Calculated properties

Q: What does TASK give for BaSrMg2O8 (C2) (1 + 1 superlattice) (remark: doubtful)?
A: The harmonic average of the effective mass of holes over crystal directions is 2.383 m_0.

Q: What does PET-OMAD-S (machine-learned potential) give for Ti6TeS (Amm2) (periodic 1/1 multilayer)?
A: The ΘD (elastic) is 348.8 K.

Task: estimate the PBEsol result for CdZr2C (Cmcm).
Answer: volume per atom 17 Å³ per atom

Q: What does r2SCAN give for VTaBi2O8 (I-4m2) (periodic 1/1 multilayer) (remark: doubtful)?
A: The electron band mass is 2.24 m_0.

Q: What does LDA give for PdPtSe4 (Pca21) (2 + 2 superlattice)?
A: The theoretical bandgap energy is 0.0 eV.

Task: estimate the PBEsol result for AsTe (Fm-3m).
Answer: volume per atom 25 Å³ per atom

Q: What does vdW-DF3-opt2 give for AlTi2HfN (Cmcm) (remark: doubtful: it includes the strain energy of another functional's geometry)?
A: The formation energy is -1.1 eV per atom.

Task: estimate the mBEEF result for 1T-TiLiS2 (P-3m1).
Answer: theoretical bandgap energy 0.0 eV

Task: estimate the PBEsol result for SnSiO4 (I41/a).
Answer: volume per atom 10 Å³ per atom

Task: estimate the r2SCAN result for 3R-AlAgO2.
Answer: electron band mass 0.51 m_0

Task: estimate the rMS-RPBEl result for FeMn4 (I4/m) (remark: doubtful: it includes the strain energy of another functional's geometry).
Answer: formation energy 0.2 eV per atom

Task: estimate the r2SCAN+SOC result for LuY (P-3m1) (periodic 2/2 multilayer).
Answer: volume per atom 31 Å³ per atom